First-principles data

With PBEsol, we obtain for the Sn$_{Sb}$ defect in La$_6$RhSb$_2$ (P31m) (1 out of 6) a lattice constant a of 8.610 Å, a lattice constant c of 4.132 Å, a mean distance from the doped site to its 9 nearest neighbours of 3.336 Å and a change in volume per atom of 0.254 %.
With r2SCAN, we obtain for the Se$_{As}$ defect in AgIn$_3$As$_2$S$_2$ (P$\bar{4}$m2) (1 out of 8) a substitution energy of 0.08 eV.
Calculations on ZrTa$_2$N (P4/nmm) with r2SCAN yield a density of states within about 0.4 eV of the Fermi level of 0.597 states/eV per atom.
With rev-vdW-DF2, we obtain for a sheet of WSSe (Pmma) (1 layer) an electron effective mass of 0.35 m_e.